Task: estimate the DFT-HSE06 result for tetragonal HfTiInAl in P4mm, No. 99.
Answer: V/N 18.8 Å³/atom